Calculated properties

An antimony-on-niobium substitution in 3R-niobium disulphide (25% Sb substitution) was studied in rev-vdW-DF2, where its mean density of states in a window of roughly ±0.4 eV centred on E_F equals 0.459 states/eV per atom.